Calculated properties

Sc2V2GeSi (P4mm), +2% uniaxial strain along [100] | WC | magnetic moment per atom: 0.11 μ_B/atom
AuCu₂Bi₃ (P3̄m1) | LAK | cell volume per atom: 24.8 Å3/atom